Crystal & Space group & Method & Remark & Electron effective mass [m_e] \\
\hline
SrCs$_2$S$_2$O$_8$ & No. 166 & r2SCAN meta-GGA & - & 0.48 \\
IrCdKH$_6$ & No. 216 & BLYP+D3(BJ)+SOC & - & 1.14 \\
ScSb3Se4S2 & Pm & HSE06+D3(BJ) & - & 0.30 \\
KBeP & P-6m2 & vdW-DF2 & - & 0.33 \\
ordered GaP$_{0.8}$Sb$_{0.2}$ & No. 119 & DFT (PBEsol) & - & 0.13 \\
CsCuSe & Cmcm & DFT (PBEsol) & - & 0.47 \\
YNaOS & R-3m & DFT-LDA & - & 0.39 \\
BeCdGeS4 & #82 & DFT (PBEsol) & - & 0.24 \\
InSc$_2$Y$_3$N$_6$ & No. 65 & r2SCAN meta-GGA & - & 0.30 \\
BeAlSiPN2 & Cc & r2SCAN+D3(BJ) & - & 0.56 \\
Cs2PdSe2 & Immm & DFT (PBEsol) & doubtful & 0.95 \\
ordered Cs$_{0.5}$Li$_{0.5}$H & No. 160 & optB88-vdW & - & 0.65 \\
La$_3$H$_2$FCl$_6$ & No. 8 & r2SCAN+rVV10 & doubtful & 6.61 \\
Ag$_2$BaSiSe$_4$ & No. 23 & PBEsol+D3 & doubtful: the gap is so narrow that the bands may be inverted & 0.17 \\
Al4S4TeSe & Cm & HLE17 & - & 1.12 \\
RbNaTe & No. 216 & DFT (PBEsol) & - & 0.26 \\
SrSiP$_2$ & No. 122 & HISS & doubtful & 0.55 \\
LaYV2O8 & I-4m2 & DFT (PBEsol) & - & 1.15 \\
ordered Li$_{0.5}$Rb$_{0.5}$NaSe & No. 99 & DFT (PBEsol) & - & 0.24 \\
V$_2$BiLuO$_8$ & No. 82 & r2SCAN-L & doubtful & 2.57 \\
ScZnAsSe & No. 160 & r2SCAN meta-GGA & - & 0.20 \\
SnPbSi2O8 & Cmm2 & DFT (PBEsol) & - & 0.22 \\
BeCaSbH & No. 156 & LAK & - & 0.50 \\
ZrSrO$_2$Te & No. 99 & DFT (PBEsol) & - & 0.39 \\
Ba3Lu2O6 & I4/mmm & r2SCAN+D3(BJ)-ATM & - & 1.13 \\
Sn$_3$BaTe$_4$ & No. 221 & MS-PBEl & doubtful: the gap is so narrow that the bands may be inverted & 0.10 \\
Zn$_3$Cd$_2$HgTe$_6$ & No. 156 & DFT (PBEsol) & - & 0.04 \\
GaIn$_5$P$_5$Sb & No. 25 & r2SCAN meta-GGA & - & 0.06 \\
AgCuS$_2$C$_2$O$_6$F$_6$ & No. 146 & HSE06+D3(BJ) & - & 1.09 \\
CsKPt3Se4 & Fmm2 & DFT (PBEsol) & doubtful & 0.72 \\
TaTlCsSI$_5$ & No. 44 & rMS-RPBEl & doubtful: it relaxed to a cell whose proportions differ from the given one's by over 8% & 1.60 \\
SnCdPbS$_3$ & No. 156 & DFT (PBEsol) & doubtful: two programs disagree under PBEsol & 0.26 \\